Computed values

Crystal, Symmetry, Case, Theory, Result
Ti₂Ta₂CN₃, Pm, -, r2SCAN, formation energy -1.19 eV/atom
Y₂InScN₄, Cm, -, r2SCAN, hole mass (harmonic mean over directions) 0.663 m_e
NbZr₃C₄, Cmmm, -, r2SCAN, density 6.857 g/cm³; mean distance to the nearest neighbour 2.303 Å; lattice constant a 6.579 Å; lattice constant b 9.291 Å; lattice constant c 3.285 Å; mean distance from the Nb site to its 6 nearest neighbours 2.284 Å
TaLu₂KO₆, C2/m, -, PBE0+SOC, calculated band gap 6.28 eV
Rh₃BaB₂, P6/mmm, -1% biaxial strain in the (0001) plane, r2SCAN, strain normal to the (0001) plane 0.546 %
GaIn₄As₃Sb₂, Cm, -, HISS+SOC, calculated smallest direct gap 0.224 eV
CaMg3Rh4N4, I4/mmm, -, HSE06, bulk modulus 137 GPa
Cr₂SrC₂, I4/mmm, -1% biaxial strain in the (001) plane, PBEsol, volume 13.6 Å³/atom